Simulation summary

compound; symmetry; theory; remark; calculated band gap [eV]
NaLiO2; P63/mmc; HSE06; -; 3.7
LiYS2; I41/amd; DD-r2SCANH with spin-orbit coupling; -; 3.5
Ni2AlGe2; P-3m1; r2SCAN; -; 0.0
NaNdTi2O6; Cmcm; r2SCAN; 4f levels left out; 2.6